Simulation summary

With r²SCAN, we obtain for a neutral Hf vacancy (site 2 of 2) in Hf3Zr4N7 (space group C2/m) (42-atom cell, from the pure elements) a formation energy of 2.49 eV.
With PET-MAD-S 1.6 (machine-learned potential), we obtain for a neutral Se vacancy (site 2 of 4) in Cd2ZnSSe2 (space group P3m1) (36-atom cell, from the pure elements) a formation energy of 2.66 eV.
With GGA-PBEsol, we obtain for a neutral Y vacancy in YZrSb (space group I4/mmm) (30-atom cell, from the pure elements) a formation energy of 2.91 eV.
Calculations on a neutral B interstitial (B_{i}) in Al3B5N5P3 (space group Cm) (32-atom cell, chemical potentials of the pure elements) with PET-OMat-S (machine-learned potential) (remark: doubtful: it includes the strain energy of another functional's geometry) yield a formation energy of 1.00 eV.
With GGA-PBEsol, we obtain for neutral interstitial H (H_{i}) in CdHg5Te6 (space group P1) (24-atom cell, chemical potentials of the pure elements) a formation energy of 1.15 eV.
Calculations on a neutral Ga-site vacancy (V_{Ga}) (site 6 of 6) in Ga6AlSb7 (space group Cm) (42-atom cell, chemical potentials of the pure elements) with DFT-LDA (remark: doubtful: it includes the strain energy of another functional's geometry) yield a formation energy of 2.25 eV.
Calculations on a neutral Ni-site vacancy (V_{Ni}) (next to 8 Ni and 4 Sb) in HfNi6Sb (space group P4/mmm) (32-atom cell, chemical potentials of the pure elements) with r²SCAN+rVV10 yield a formation energy of 0.75 eV.
Calculations on a neutral Zr-site vacancy (V_{Zr}) (site 1 of 2) in ordered Hf0.4Zr0.6N (space group I4/mmm) (50-atom cell, chemical potentials of the pure elements) with PET-OMAD-S (machine-learned potential) yield a formation energy of 3.02 eV.
With r²SCAN, we obtain for a neutral Sn-site vacancy (V_{Sn}) (site 1 of 2) in Pt12GaSn3 (space group P4/mmm) (32-atom cell, chemical potentials of the pure elements) a formation energy of 2.59 eV.
Calculations on a neutral Ac-site vacancy (V_{Ac}) in K2AcLaS4 (space group P2/m) (32-atom cell, chemical potentials of the pure elements) with r²SCAN+D4 yield a formation energy of 11.05 eV.
Calculations on a neutral As interstitial in La2Pd4GeAs3 (space group P-4m2) (30-atom cell, from the pure elements) with HSE (remark: doubtful: it includes the strain energy of another functional's geometry) yield a formation energy of 2.25 eV.
Calculations on a neutral Mg-site vacancy (V_{Mg}) (next to 3 In, 7 Mg and 3 Zn) in Mg3ZnIn (space group C2/m) (30-atom cell, chemical potentials of the pure elements) with DFT-LDA (remark: doubtful: it includes the strain energy of another functional's geometry) yield a formation energy of 1.01 eV.
With GGA-PBEsol, we obtain for a neutral Al-site vacancy (V_{Al}) (site 6 of 6) in Al3N2As (space group P3m1) (36-atom cell, chemical potentials of the pure elements) a formation energy of 1.57 eV.
Calculations on a neutral Ni-site vacancy (V_{Ni}) in Pt3Ni (space group P-6m2) (Pt-rich case, periodic cell with 36 atoms) with r²SCAN+rVV10 (remark: doubtful: it includes the strain energy of another functional's geometry) yield a formation energy of 1.02 eV.
With r²SCAN, we obtain for a neutral As-site vacancy (V_{As}) (site 4 of 4) in ordered Ga0.5Al0.5P0.25As0.75 (space group Cm) (32-atom cell, chemical potentials of the pure elements) a formation energy of 4.30 eV.
Calculations on a neutral Cu-on-Bi antisite in Pd9CuBi2 (space group P4/mmm) (24-atom cell, from the pure elements) with GGA-PBEsol yield a formation energy of 1.39 eV.
With DFT-LDA, we obtain for a neutral S vacancy (next to 1 Ge and 2 Sb) in Ge2SbS3 (space group P-1) (36-atom cell, from the pure elements) (remark: doubtful: it includes the strain energy of another functional's geometry) a formation energy of 1.56 eV.
With r²SCAN+rVV10, we obtain for neutral Tl on the Pd site (Tl_{Pd}) in Tl2PdBr4 (space group P4/mmm) (28-atom cell, chemical potentials of the pure elements) a formation energy of -0.32 eV.
Calculations on a neutral I-site vacancy (V_{I}) (14-fold site) in InPb2I5 (space group Fmmm) (32-atom cell, chemical potentials of the pure elements) with SevenNet-0 (machine-learned potential) yield a formation energy of 0.46 eV.
Calculations on a neutral O-site vacancy (v_{O}) (next to 2 Ti and 1 W) in W2TiVO8 (space group P2/m) (24-atom cell, chemical potentials of the pure elements) with r²SCAN (remark: not the ground state) yield a formation energy of 6.30 eV.
Calculations on a neutral Sb-site vacancy (V_{Sb}) in Zr5RuSb3 (space group P63/mcm) (36-atom cell, chemical potentials of the pure elements) with GGA-PBEsol yield a formation energy of 3.25 eV.
With MS1, we obtain for neutral Al on the Ti site (Al_{Ti}) (site 2 of 2) in ordered Ti2Ga0.5Al0.5N (space group P-6m2) (32-atom cell, chemical potentials of the pure elements) (remark: doubtful: it includes the strain energy of another functional's geometry) a formation energy of 1.90 eV.
Calculations on a neutral Y vacancy in RbLi2YCl6 (space group R-3) (40-atom cell, from the pure elements) with MACE-MPA-0 (machine-learned potential) yield a formation energy of 12.06 eV.
Calculations on a neutral Ta-site vacancy (V_{Ta}) (site 1 of 3) in ordered Ta1.5Nb0.5O5 (space group P1) (28-atom cell, chemical potentials of the pure elements) with r²SCAN yield a formation energy of 14.40 eV.
With GGA-PBEsol, we obtain for a neutral Na vacancy in NaAg3HfS4 (space group P-43m) (36-atom cell, from the pure elements) a formation energy of 2.78 eV.
Calculations on a neutral N interstitial (N_{i}) in Sc3TiN4 (space group Cmmm) (32-atom cell, chemical potentials of the pure elements) with HSE (remark: doubtful: it includes the strain energy of another functional's geometry) yield a formation energy of 3.36 eV.
With PET-OMat-S (machine-learned potential), we obtain for neutral As on the In site (As_{In}) (site 5 of 6) in In6GaAs5Sb2 (space group Cm) (42-atom cell, chemical potentials of the pure elements) a formation energy of 1.40 eV.
Calculations on a neutral Ti-site vacancy (V_{Ti}) in Ti2NbAl9 (space group I4/mmm) (48-atom cell, chemical potentials of the pure elements) with HSE (remark: doubtful: it includes the strain energy of another functional's geometry) yield a formation energy of 2.70 eV.
Calculations on a neutral Te-on-Nb antisite in ZrNbTe4 (space group C2/m) (36-atom cell, from the pure elements) with MACE-MPA-0 (machine-learned potential) (remark: doubtful: it includes the strain energy of another functional's geometry) yield a formation energy of 1.77 eV.
Calculations on a neutral Pt-site vacancy (V_{Pt}) in PtNiCuAl3 (space group P3m1) (36-atom cell, chemical potentials of the pure elements) with PET-MAD-S 1.6 (machine-learned potential) yield a formation energy of 2.28 eV.
Calculations on a neutral Sc-site vacancy (V_{Sc}) in YScInAl (space group P4mm) (32-atom cell, chemical potentials of the pure elements) with HSE (remark: doubtful: it includes the strain energy of another functional's geometry) yield a formation energy of 1.04 eV.
With BLYP, we obtain for neutral interstitial H (H_{i}) in Zr6AuBi2 (space group P31m) (27-atom cell, chemical potentials of the pure elements) (remark: doubtful: it includes the strain energy of another functional's geometry) a formation energy of -0.57 eV.